First-principles data

derived from G0W0 with the Bethe-Salpeter equation (from r2SCAN) run on CsScS₂ (I-42d, #122) finished: computed absolute deviation of the optical gap from 4.4 eV = 0.31 eV
derived from G0W0 with the Wannier-Mott model (from r2SCAN) run on K₃Mg₂PCl₄ (R-3m, #166) finished: computed absolute deviation of the optical gap from 4.4 eV = 0.45 eV
derived from G0W0 with the Bethe-Salpeter equation (from r2SCAN) run on YScH₂Br₄ (Pm, #6) finished: computed absolute deviation of the optical gap from 4.4 eV = 0.26 eV